a-InGaZnO4 at a low density of 4.75 g/cm³, Ga atom (with a share of the trapped electrons; neighbours O at 1.83, 1.88 and 1.93 Å; nearest metal Ga at 2.42 Å; 2.96 Å from the defect) at interstitial H (charge -1; as a hydroxyl; nearest metals Ga at 2.4 Å, Zn at 2.6 Å, In at 2.6 Å, Ga at 3.0 Å and Ga at 3.1 Å); r²SCAN ΔSCF (remark: not checked against measurements; a learned potential made the glass; metals trap two of the electrons, and in HSE06 such forms are almost never as stable as charge +1; includes a lasting rearrangement of the glass; without the cell's charged background, about 0.2 eV higher per unit of positive charge); core-level Ga 2p binding-energy shift (relative to its element's mean in the defect-free film) -0.52 eV
amorphous Ga2O3, Ga atom (neighbours O at 1.84, 1.85, 1.85 and 1.90 Å; nearest metal Ga at 2.82 Å; 2.01 Å from the defect) at an O vacancy (charge +2; the missing O was bonded to 3 Ga; nearest metals Ga at 2.0 Å, Ga at 2.1 Å, Ga at 2.7 Å, Ga at 3.0 Å and Ga at 3.0 Å); r²SCAN ΔSCF (remark: not checked against measurements; a learned potential made the glass; without the cell's charged background, about 0.2 eV higher per unit of positive charge); core-level Ga 2p binding-energy shift (relative to its element's mean in the defect-free film) 0.18 eV
a-In–Ga–Zn–O with cation ratio In:Ga:Zn = 1:3:2, Ga atom (with a share of the trapped electrons; neighbours O at 1.92, 1.93 and 2.01 Å; nearest metal Zn at 2.44 Å; 1.61 Å from the defect) at an O vacancy (charge 0; the missing O was bonded to 1 Ga and 3 Zn; nearest metals Zn at 1.4 Å, Ga at 1.6 Å, Zn at 2.0 Å, Zn at 2.0 Å and Ga at 3.1 Å); HSE06 ΔSCF on r²SCAN geometries (remark: not checked against measurements; a learned potential made the glass); core-level Ga 2p binding-energy shift (relative to its element's mean in the defect-free film) -0.24 eV